The removal of one surface atom as SiI4(g) on initially clean Si(111)-(2×2) adatom–rest-atom surface after adsorption of 11.7 I atoms per nm² (1.53 nm² cell) was studied in RPBE//r2SCAN+rVV10 (remark: not checked against measurements; a rebuilt layer, which a real surface needn't reach; an upper bound), where its removal energy (at the easiest site found, with any ligands taken from the surface) equals -0.41 eV.